First-principles data

With r²SCAN+rVV10, we obtain for SnBrI (C2/m) a lowest zone-center optical phonon frequency (negative if imaginary) of 27.17 cm^-1. With DFT-r2SCAN, we obtain for Ti6In2O (P-3m1, no. 164) a lowest zone-center optical phonon frequency (negative if imaginary) of 97.17 cm^-1. Calculations on B2PSb (R3m, no. 160) (uniaxial [11-20] strain of +2%, laterally clamped) with DFT-r2SCAN yield a lowest zone-center optical phonon frequency (negative if imaginary) of 86.68 cm^-1. Calculations on BaSrTe2O6 (R-3, no. 148) with HISS yield a lowest zone-center optical phonon frequency (negative if imaginary) of 67.67 cm^-1. With DFT-PBEsol, we obtain for Ga3NPSb (P3m1, no. 156) (at 2 GPa) a lowest zone-center optical phonon frequency (negative if imaginary) of 41.68 cm^-1. With EAM (force field), we obtain for Mg2Pt5Cu (I4/mmm, no. 139) a lowest zone-center optical phonon frequency (negative if imaginary) of 21.81 cm^-1. Calculations on W2Co3Cu (R-3m, no. 166) (in the Nb2Co3Cu lattice) with DFT-r2SCAN (remark: doubtful: the cells may be in different spin or electronic states, so their differences needn't come from the stated change) yield a lowest zone-center optical phonon frequency (negative if imaginary) of 87.03 cm^-1. Calculations on CaAl2S4 (P-42m, no. 111) with HSE12 yield a lowest zone-center optical phonon frequency (negative if imaginary) of 101.7 cm^-1. Calculations on LiNbO3-type ZnGeO3 (R3c, no. 161) (+2% strain applied along the [11-20] axis) with DFT-r2SCAN yield a lowest zone-center optical phonon frequency (negative if imaginary) of 123.7 cm^-1, an average high-frequency dielectric constant of 4.340 and a n_avg (long-wavelength limit, mean over directions) of 2.083. Calculations on CuAl2-type FeGe2 ((110) biaxial strain, ε∥ = +2.4%, ε⊥ = 0) with DFT-r2SCAN yield a lowest zone-center optical phonon frequency (negative if imaginary) of 116.0 cm^-1. Calculations on CdHg2In3Sb3O3 (Cm) with DFT-r2SCAN yield a lowest zone-center optical phonon frequency (negative if imaginary) of 27.37 cm^-1. Calculations on BaTaNbO6 (Cm) with MACE-MPA-0 (machine-learned potential) yield a lowest zone-center optical phonon frequency (negative if imaginary) of 76.38 cm^-1.